Simulation summary

[r2SCAN] amorphous oxide of In and Ga in the atomic ratio 1:2, O atom (bonded to 1 In and 2 Ga; 1.99 Å from the defect) at interstitial H (charge -1; as a hydroxyl; nearest metals Ga at 2.5 Å, Ga at 2.6 Å, In at 2.7 Å, In at 3.2 Å and Ga at 3.2 Å) (remark: such values missed their lab check; a learned potential made the glass; metals trap two of the electrons, and in HSE06 such forms are almost never as stable as charge +1): C_Q (e²qQ/h) of ¹⁷O = -4.99 MHz, electric field gradient asymmetry parameter = 0.74
[r2SCAN ΔSCF on HSE06 geometries] SiO₂ with an underlying Si₃N₄ layer, Si atom (bonded to 1 O at 1.62 Å and 3 N at 1.75 to 1.77 Å; 3.6 Å from the defect's centre; 1.6 Å into the amorphous Si3N4 from the interface) at an N vacancy with added Cl (charge 0; 1.9 Å into the amorphous SiO2 from the interface) in a stack (remark: atoms' shifts narrowly missed their lab check; one small model of the interface; atoms move off their sites; the frozen core made Si's shifts 12% too large in test molecules): ΔE_B(Si 2p) referenced to the average line position inside the a-Si₃N₄ layer without the defect = 0.87 eV
[r2SCAN+rVV10//rev-vdW-DF2] reaction Ir(MeCp)(cod)* → Ir(cod)* + (MeCp)* on Ir(111) precovered with 5.6 CO per nm², 1.61 nm² cell, cod: 1,5-cyclooctadiene (remark: the same calculation in rev-vdW-DF2 missed its lab check on clean surfaces' barriers; DFT didn't follow the whole path): activation barrier relative to the adsorbed reactant = 1.24 eV, E_TS relative to the gas-phase reactant = -0.19 eV
[HSE06 + one-dimensional multiphonon theory] tetragonal SrTiO3 (space group I4/mcm), Ni on Ti's site, net spin 1 μB at charge -1 and 2 μB at charge -2 (remark: one charge is never the lowest (negative U); a lower electronic state was found; depends on the cell's size; may include a distortion of the host itself; depends on where the coupling is taken; such values missed their lab check badly, and real capture can be far faster): electron capture cross-section σ_n at room temperature via direct multiphonon emission, defect charge q = -1 before capture = 3.6e-18 cm², electron capture cross-section σ_n at 150 K via direct multiphonon emission, defect charge q = -1 before capture = 1.3e-18 cm², electron capture cross-section σ_n at 450 K via direct multiphonon emission, defect charge q = -1 before capture = 9.7e-18 cm², electron capture coefficient C_n at room temperature by direct multiphonon capture, initial charge state -1 = 4.1e-11 cm³/s, local Arrhenius activation energy of the electron-capture cross-section σ_n at about 300 K, trap charge -1 before capture = 0.06 eV
[PBEsol on r2SCAN geometries] Mo_i in amorphous Ge₂As₃Se₅, q = +2, midgap Fermi level, mean over the most stable site in each supercell (remark: not checked against measurements; a learned potential made the glass; the guest binds to a flaw of the glass in some cells): incorporation energy with respect to bulk Mo = 1.43 eV, solution energy referenced to the isolated Mo atom = -5.69 eV
[HSE06 on r2SCAN geometries] low-density non-crystalline InGaZnO₄ (mass density 5.53 g/cm³), Ga atom (bonded to 4 O; 3.14 Å from the defect) at an O vacancy with one H 2.2 Å away (charge -1; as H on metal; the missing O was bonded to 2 In and 1 Ga; the metals nearest to the vacant site are In at 1.4 Å, In at 1.9 Å, Ga at 2.9 Å, Zn at 3.0 Å and Ga at 3.1 Å) (remark: such values missed their lab check; a learned potential made the glass; it may ionize in a larger cell; metals trap two of the electrons, and in HSE06 such forms are almost never as stable as charge +1): C_Q(⁷¹Ga) = -19.9 MHz
[PBE0-D3(BJ)//ωB97X-D3(BJ)] gas-phase ligand exchange Al(CH3CH(CH3)O)(CH3)2 + SiCl(CH3)3 → Al(CH3)2Cl + Si(CH3)3(OCH(CH3)2) (remark: not checked against measurements): enthalpy change from reactants to products at 298 K = -21.6 kJ/mol
[r2SCAN] α-quartz SiO2 (space group P3221), C on Si's site next to Ge on Si's site, in its lowest form at each charge (remark: the supercell may bias an open shell's anisotropy; not checked against measurements): lowest principal value of the defect elastic dipole, q = +1, Fermi energy at the valence-band maximum (expansion positive) = -5.6 eV, intermediate principal value of the force dipole tensor (elastic dipole, positive for dilation of the crystal) in the +1 charge state, E_F at the valence band top = -4.8 eV, P_1 in the +1 charge state for E_F = E_v (elastic dipole principal values ordered P_1 ≥ P_2 ≥ P_3, positive for dilatation of the crystal) = 2.4 eV
[B2GP-PLYP-D3(BJ)//ωB97X-D3(BJ)] gas-phase ion-pair formation e⁻ + Ru(vtms)(CO)3 → Ru(vtms)(CO)2⁻ + CO⁺ + e⁻, vtms: vinyltrimethylsilane (remark: not checked against measurements): thermodynamic energy threshold E_thr at 0 K = 13.98 eV
[DD-PBE0 on HSE06 geometries] zinc-blende GaAs (space group F-43m), As on Ga's site next to Be on Ga's site, charge 0, spin 1/2, about Cs symmetry, nucleus: As with 1 Be at 2.29 Å, 2 Ga at 2.47 Å and 1 As at 2.54 Å, 4.31 Å from the atom with the most spin (remark: the isotropic part lacks core polarization): A_iso(⁷⁵As) = 83.3 MHz, ⁷⁵As anisotropic hyperfine constant b (A∥ = a + 2b) = 58.2 MHz
[r2SCAN+rVV10//rev-vdW-DF2] surface step Al(acac)(CH₃)₂* → Al(CH₃)₂* + acac* on Ni₂Al₃(101̄1), Al-terminated slab, acac: acetylacetonate (remark: the same calculation in rev-vdW-DF2 missed its lab check; DFT didn't follow the whole path): activation barrier relative to the adsorbed reactant = 1.35 eV, E_TS relative to the gas-phase reactant = -1.60 eV
[HSE06] C on N's site beside a vacancy of N in free-standing monolayer h-BN (remark: not checked against measurements): formation energy when neutral (from graphite and N2 gas) = 10.09 eV
[LC-ωPBE-D3(BJ)/SMD//B3LYP-D4] aqueous-phase scission of the silicon–oxygen bond in Si(OH)₂F-OSi(OH)₃ (a molecular model for SiO₂) by the HF₂⁻ ion, 2 added explicit waters, c(etchant) = 1 mol/L, along the associative path (remark: this method missed its lab check): ΔG‡(25 °C, largest rise from reactants or any earlier minimum) = 42.6 kJ/mol, log10 of the per-bond transition state theory rate in s⁻¹ at 25 °C in 1 M etchant = 5.3
[rev-vdW-DF2] Si₀.₅Ge₀.₅(100)-(2×1) with the single dangling bond of every dimer atom passivated by H, band of the Ge-H stretch of GeH bonded to three Si (one mode per cell) at the reacting site after the step Si-H* + Hf(NEtMe)4 → Si-Hf(NEtMe)3* + HNEtMe, 1.2 nm² supercell (remark: one random arrangement of the alloy; the product may have lower forms): average bond length for the stretching mode = 1.559 angstrom
[PBEsol on HSE06 geometries] epi-Si₀.₅Ge₀.₅ on (001) Si with no strain relaxation, Ge vacancy (charge -2; 3.5 Å into the Si0.5Ge0.5 from the interface; nearest its centre are Si at 1.2 Å, Si at 2.1 Å and Ge at 2.1 Å) in a stack (remark: atoms' shifts narrowly missed their lab check; one small model of the interface): initial-state contribution to the defect-induced Si 2p binding-energy shift of an atom 1.2 Å from the defect's center = 0.40 eV, initial-state contribution to the defect-induced Si 2p binding-energy shift of an atom 2.1 Å from the defect's center = -0.42 eV, defect-induced Ge 2p BE shift without final-state effects (mean of 2 atoms 2.1 Å from the defect center) = -0.66 eV, initial-state contribution to the defect-induced Si 2p binding-energy shift of an atom 3.5 Å from the defect's center = -0.36 eV, defect-induced Ge 2p BE shift without final-state effects (mean of 2 atoms 3.5 Å from the defect center) = -0.64 eV, initial-state contribution to the defect-induced Si 2p binding-energy shift of an atom 3.6 Å from the defect's center = -0.19 eV
[HSE06] ZrHfO₄ (space group Pc, no. 7), hydrogen–tungsten complex (Hᵢ–W_Hf), polar orthorhombic phase, Hf and Zr in alternate (001) planes, charge 0, spin 1/2, about C1 symmetry, nucleus: Hf with 7 O at 2.04 to 2.28 Å, 3.82 Å from the atom with the most spin (remark: hardly checked against measurements for such a metal; the isotropic part lacks core polarization): principal component of A(¹⁷⁷Hf) with the smallest absolute value = 6.02 MHz, principal component of A(¹⁷⁷Hf) with the second-largest magnitude = 6.14 MHz, ¹⁷⁷Hf HFC principal value A_ii (greatest in magnitude) = 7.45 MHz